| crystal | space group | system | theory | strain energy Es [meV per atom] | tension-positive uniaxial stress [GPa] |
|---|---|---|---|---|---|
| C2Na2Pd | P-3m1 | -1.2% strain applied along the [0001] axis | DFT (r2SCAN) | 2.866 | -4.509 |